DFT results

Crystal, Space group, Case, Method, Remark, Volume [Å³/atom]
CoAg4Cu3, "P3m1, #156", (10-10) in-plane biaxial strain of -0.75%, EAM (force field), -, 14.6
Fe5GaAl2, "I4/mmm, #139", -, r²SCAN, doubtful: it relaxed to a cell whose proportions differ from the given one's by over 8%, 12.5